* intermetallic MgHfZr2 [No. 25], at 8 GPa: DFT (PBEsol) a 2.983 Å, lattice parameter b 5.040 Å, cell length c 5.355 Å, D_calc 7.947 g/cm^3, average nearest-neighbor distance ⟨d_NN⟩ 2.983 Å